- Sn₃S₂Se₄ (space group Cm): SevenNet-0+D3(BJ) (machine-learned potential) lowest zone-center optical phonon frequency (negative if imaginary) 40.29 1/cm
- InAlNSb (space group P3m1), (112̄0) slab, film thickness 5.9 Å: DFT-PBE (remark: doubtful) DOS near EF (about ±0.2 eV) 0.102 states/eV per atom